Calculated properties

formula & symmetry & system & functional & remark & result \\
\hline
tetragonal moly disilicide (MoSi2) & No. 139 & Ag dissolved, rich limits from the elemental reference phases or the onset of spontaneous vacancy formation, neglecting secondary compound phases & RPBE on r2SCAN geometries & the same calculation in r2SCAN missed its lab check; may not be converged with the cell's size; this route is in doubt & equilibrium activation energy of diffusion by Mo vacancies, from its most stable site (Mo-rich) 11.19 eV; equilibrium activation energy of diffusion by Si vacancies, from its most stable site (Mo-rich) 2.38 eV; equilibrium activation energy of diffusion by Mo vacancies, from its most stable site (Si-rich) 7.86 eV; equilibrium activation energy of diffusion by Si vacancies, from its most stable site (Si-rich) 3.19 eV \\
orthorhombic molybdenum mononitride (MoN) & No. 62 & Ti dissolved, rich limits from the elemental reference phases or the onset of spontaneous vacancy formation, neglecting secondary compound phases & DFT-r2SCAN & this method missed its lab check; the perfect host can distort, which makes this less sure; this route is in doubt & equilibrium activation energy of diffusion by Mo vacancies, from its most stable site (Mo-rich) 3.60 eV; equilibrium activation energy of diffusion by Mo vacancies, from its most stable site (N-rich) 2.57 eV \\